Computed values

WTaGeSi3 in Amm2 by r2SCAN meta-GGA → EPC constant λ 0.229, mean free path of electrons at 300 K 13.77 nm
Y3IrNi2 in P4/mmm by optB86b-vdW (remark: doubtful: it includes the strain energy of another functional's geometry) → enthalpy of formation -0.57 eV atom⁻¹
Au2CuSn in P4/mmm by PET-OMat-S (machine-learned potential) → enthalpy of formation -0.01 eV atom⁻¹
ScAlN2 in Pmmn, +1.5% uniaxial strain along [100] by rSCAN → mean atomic volume 10.0 Å³/atom